Calculated properties

[DD-PBE0 on HSE06 geometries] germanium (Ge), As-vacancy complex (V_Ge–As_Ge), at the measured lattice, charge 0, spin 1/2, about Cs symmetry, nucleus: Ge with 4 Ge at 2.44 to 2.48 Å, 2.48 Å from the atom with the most spin, mean of 2 alike (remark: probably depends on the cell's size; sensitive to the k-mesh; rough, as it's sensitive to the k-mesh; the isotropic part lacks core polarization): ⁷³Ge isotropic HF parameter a = -6.92 MHz, ⁷³Ge dipolar hyperfine constant T (A∥ = a_iso + 2T) = -2.09 MHz